Simulation summary

At the LDA level, the (10-11) AlB2-type MgB2 surface (12.7 Å film) shows a WF of 3.9 eV.

According to vdW-DF3-opt2, a slab cut parallel to the (10-10) plane of Ta2Co3Sn (about 13 Å thick (on the ordered crystal's own axes)) has a WF of 4.7 eV.

According to BEEF-vdW, a slab cut parallel to the (110) plane of W3GeSi5 (about 9 Å thick, with Pt for the outermost Ge) has a WF of 4.8 eV.

According to r2SCAN+SOC, the (100) LaIrGeN surface (space group P4/nmm, #129) (12.1 Å film) has a WF of 3.2 eV.

At the r2SCAN level, a slab cut parallel to the (101) plane of Zr2TiZn3 (about 12 Å thick ({310} on the underlying cubic axes), with Cd for the outermost Zn) (remark: doubtful: the cells may be in different spin or electronic states, so their differences needn't come from the stated change) shows a WF of 3.7 eV.

At the HSE06 level, a slab cut parallel to the (001) plane of TiTa2Ge6 (about 14 Å thick ({0001} on the underlying hexagonal axes)) shows a WF of 4.3 eV.

According to HSE06, the (100) Pd4Au3Al surface (space group I4/mmm, #139) (10.2 Å film) has a WF of 5.0 eV.

According to PBEsol, a slab cut parallel to the (110) plane of Mg3Zn2In (about 9 Å thick (on the ordered crystal's own axes)) has a WF of 3.8 eV.

At the BLYP level, a slab cut parallel to the (10-10) plane of Ba2YS3 (about 14 Å thick (on the ordered crystal's own axes)) shows a WF of 1.4 eV.

At the AM05 level, the (110) surface of CaMgYZn (space group F-43m) (7.8 Å film) shows a WF of 2.4 eV.

According to HSE06, a slab cut parallel to the (110) plane of YSc2Cu (about 8 Å thick (on the ordered crystal's own axes)) has a WF of 3.4 eV.

At the r2SCAN level, the (110) Nb5Mn4Ru surface (space group P4/mmm, #123) (8.6 Å film) (remark: doubtful: the cells may be in different spin or electronic states, so their differences needn't come from the stated change) shows a WF of 4.5 eV.

According to r2SCAN, the (11-20) TiAuAl surface (space group P-6m2, #187) (6.5 Å film) has a WF of 4.5 eV.

At the r2SCAN level, the (100) CaPtCuGa2 surface (space group I-4m2, #119) (8.2 Å film) shows a WF of 3.7 eV.

According to HSE06, the (110) TiPdZnAl surface (space group F-43m, #216) (6.5 Å film) has a WF of 4.4 eV.

According to HSE06, the (110) ScIrCoSn surface (space group F-43m, #216) (6.7 Å film) has a WF of 4.1 eV.

At the PBEsol level, the (101) MgY8S4 surface (space group I4/m, #87) (7.3 Å film) shows a WF of 3.1 eV.

At the HSE06 level, the (110) TaPt2 surface (space group I4/mmm, #139) (7.2 Å film) shows a WF of 4.9 eV.

According to LDA, the (010) surface of Ba3Au4 (space group Immm) (11.7 Å film) has a WF of 2.2 eV.

According to HISS, the (10-10) Ti2Rh3Cu surface (space group P-3m1, #164) (11.1 Å film) has a WF of 4.0 eV.

At the TASK level, the (0001) surface of Nb4W3 (space group R-3m) (19.4 Å film) shows a WF of 3.7 eV.

According to r2SCAN, the (100) PtGaSi surface (space group P4/nmm, #129) (10.2 Å film) has a WF of 4.8 eV.

According to SCAN+rVV10, the (010) Zr2RhAu6 surface (space group C2/m, #12) (5.8 Å film) has a WF of 4.8 eV.

At the PBEsol level, the (100) surface of LaPt2Ge (space group Cmcm) (10.2 Å film) shows a WF of 3.7 eV.